{"compound": "PtAl", "space_group": "P4/nmm", "method": "DFT-PBEsol", "remark": "doubtful: two programs disagree under PBEsol", "refractive index at 193 nm": 1.966}